A C atom (bonded to H and 2 O, and to Ta of the surface) of intact adsorbed HCOOH on pristine Ta(110) (coverage 0.81 × 10¹⁴ cm⁻²) was studied in r2SCAN ΔSCF on r2SCAN+rVV10 geometries, where its core-level C 1s binding energy (from the Fermi level, calibrated to one measured line) equals 287.03 eV.
Within r2SCAN ΔSCF on r2SCAN+rVV10 geometries, a C atom (in a molecule with no bond to the surface; bonded to H, C and N; one of 2 alike) of intact adsorbed 1,3-dimethylimidazol-2-ylidene on hydroxylated α-Al2O3(0001), with 15.3 bridging OH per nm² (coverage 0.73 per nm²) is found to have a core-level C 1s binding energy (from the vacuum level of the adsorbate-free surface, calibrated to one measured line) of 290.64 eV.
A C atom (bonded to 3 H and Al; one of 3 alike) of intact adsorbed AlMe3 on hydroxylated anatase TiO2(001), with 4.7 terminal OH per nm² (coverage 0.78 per nm²) was studied in PBEsol ΔSCF on r2SCAN+rVV10 geometries (remark: its lab check passed, but had no case like this; the real surface's full reconstruction is left out; at best metastable, as a reacted form is lower), where its core-level C 1s binding energy (from the vacuum level of the adsorbate-free surface, calibrated to one measured line) equals 288.14 eV.
Within HSE06 ΔSCF on r2SCAN+rVV10 geometries, a C atom (in CO; bonded to O, and to Si of the surface) of reacted Mo(CO)6 (split into C5MoO5 (on Ge and Si) and CO (on Si)) on (100)-oriented Si0.5Ge0.5 with a bare surface (tilted dimers, p(2×2) superstructure) (coverage 0.82 × 10¹⁴ cm⁻²) (remark: its lab check passed, but had no case like this; one random arrangement of the alloy; other products may be lower; less sure, as electrons probably drifted into a level that the hole pulls down) is found to have a core-level C 1s binding energy (from the vacuum level of the adsorbate-free surface, calibrated to one measured line) of 292.08 eV.
A C atom (in a molecule with no bond to the surface; bonded to H and 2 C) of intact adsorbed 2,2,6,6-tetramethyl-3,5-heptanedione (enol) on β-Si3N4 (0001) with surface densities of 6.0 nm⁻² for NH2 and 6.0 nm⁻² for NH (coverage 0.67 × 10¹⁴ cm⁻²) was studied in PBEsol ΔSCF on r2SCAN+rVV10 geometries (remark: its lab check passed, but had no case like this), where its core-level C 1s binding energy (from the vacuum level of the adsorbate-free surface, calibrated to one measured line) equals 289.15 eV.
Within HSE06 ΔSCF on r2SCAN+rVV10 geometries, a C atom (in C5H7O2; bonded to H and 2 C, and to C of the surface) of reacted acetylacetone (enol) (split into C5H7O2 (on C) and H (on C)) on bare diamond(100), with symmetric dimers (2×1) (coverage 0.99 per nm²) (remark: other products may be lower) is found to have a core-level C 1s binding energy (from the vacuum level of the adsorbate-free surface, calibrated to one measured line) of 290.49 eV and a core-level C 1s binding-energy shift (relative to the substrate's own line) of -0.51 eV.
A C atom (in C4H10Ga; bonded to 3 H and C; one of 2 alike) of the adsorbed product of the step O-H* + GaEt3 → O-GaEt2* + C2H6 on OH-terminated bixbyite In2O3(111) with a bridging OH density of 3.4 nm⁻² (coverage 0.56 × 10¹⁴ cm⁻²) was studied in PBEsol ΔSCF on r2SCAN+rVV10 geometries (remark: its lab check passed, but had no case like this; the product may have lower forms), where its core-level C 1s binding energy (from the vacuum level of the adsorbate-free surface, calibrated to one measured line) equals 288.76 eV.
Within r2SCAN ΔSCF on r2SCAN+rVV10 geometries, a C atom (in C12H14O3Y; bonded to 3 C and Y; C-C 1.41 to 1.50 Å, C-Y 2.69 Å) of the adsorbed product of the step O-Y(MeCp)2* + O3 → O-Y(MeCp)(MeCpO3)* (earlier: Y(MeCp)3 binds at O-H and loses MeCp as MeCpH) on low-cristobalite SiO2 (101) facet terminated by single silanols at 4.9/nm² (coverage 0.61 × 10¹⁴ cm⁻²) (remark: its lab check passed, but had no case like this; the product may have lower forms) is found to have a core-level C 1s binding energy (from the vacuum level of the adsorbate-free surface, calibrated to one measured line) of 289.54 eV.
A C atom (bonded to 2 N, and to Co of the surface) of intact adsorbed 1,3-dimethylimidazol-2-ylidene on pristine Co(0001) (coverage 1.19 × 10¹⁴ cm⁻²) was studied in RPBE ΔSCF on r2SCAN+rVV10 geometries (remark: its lab check passed, but had no case like this), where its core-level C 1s binding energy (from the Fermi level, calibrated to one measured line) equals 285.55 eV.
Within r2SCAN ΔSCF on r2SCAN+rVV10 geometries, a C atom (bonded to 3 H and N; C-N 1.46 Å) of intact adsorbed Sn(NMe2)4 on clean m-HfO2(-111) (coverage 0.76 × 10¹⁴ cm⁻²) (remark: its lab check passed, but had no case like this) is found to have a core-level C 1s binding energy (from the vacuum level of the adsorbate-free surface, calibrated to one measured line) of 290.86 eV.
A C atom (in C9H9O3Ru; bonded to 2 H and C, and to Pt of the surface) of the adsorbed product of the step Ru(dmbd)(CO)3 → C9H9O3Ru* + H* (Ru(dmbd)(CO)3 dissociates at a C-H bond of one of the diene's methyls; dmbd = 2,3-dimethylbutadiene) on (2×2)-O_fcc/Pt(111) at θ_O = 0.25 (coverage 0.94 × 10¹⁴ cm⁻²) was studied in r2SCAN ΔSCF on r2SCAN+rVV10 geometries (remark: its lab check passed, but had no case like this; the program warned about the relaxation's electronic state; the product may have lower forms), where its core-level C 1s binding energy (from the Fermi level, calibrated to one measured line) equals 283.23 eV.
A C atom (in C8H13Pt; bonded to 3 H and C) of reacted Pt(MeCp)Me3 (split into C8H13Pt (on Ga and N) and CH3 (on Ga)) on clean GaN(10-10) (coverage 1.01 × 10¹⁴ cm⁻²) was studied in r2SCAN ΔSCF on r2SCAN+rVV10 geometries (remark: its lab check passed, but had no case like this; other products may be lower), where its core-level C 1s binding energy (from the vacuum level of the adsorbate-free surface, calibrated to one measured line) equals 290.22 eV.
Within HSE06 ΔSCF on r2SCAN+rVV10 geometries, a C atom (in CH2; bonded to 2 H, and to 2 Si of the surface) of reacted CH2 (inserted into a surface Si-Si bond) on Si(100)-(2×1) with the dangling bond of every dimer atom saturated by one Cl (coverage 0.85 × 10¹⁴ cm⁻²) (remark: other products may be lower) is found to have a core-level C 1s binding energy (from the vacuum level of the adsorbate-free surface, calibrated to one measured line) of 289.16 eV.
A C atom (bonded to N and 3 C; one of 2 alike) of intact adsorbed Mo(NtBu)2(NMe2)2 on pristine Cu(111) (coverage 0.67 × 10¹⁴ cm⁻²) was studied in PBEsol ΔSCF on r2SCAN+rVV10 geometries (remark: its lab check passed, but had no case like this), where its core-level C 1s binding energy (from the Fermi level, calibrated to one measured line) equals 286.27 eV.
Within PBEsol ΔSCF on r2SCAN+rVV10 geometries, a C atom (bonded to 3 H and N) of intact adsorbed HNEtMe on clean CoSi2(111) surface with Si–Co–Si trilayer termination (coverage 0.91 × 10¹⁴ cm⁻²) (remark: its lab check passed, but had no case like this) is found to have a core-level C 1s binding energy (from the Fermi level, calibrated to one measured line) of 285.97 eV.
A C atom (in a molecule with no bond to the surface; bonded to O and Co; one of 2 alike) of intact adsorbed CoCp(CO)2 on amorphous InGaZnO4 with 6.9 OH per nm² (coverage 0.86 per nm²) was studied in r2SCAN ΔSCF on r2SCAN+rVV10 geometries (remark: its lab check passed, but had no case like this; one small patch, and a learned potential made the glass; the surface is metastable, as it has a lower form; less sure, as electrons probably drifted into a level that the hole pulls down), where its core-level C 1s binding energy (from the vacuum level of the adsorbate-free surface, calibrated to one measured line) equals 292.47 eV.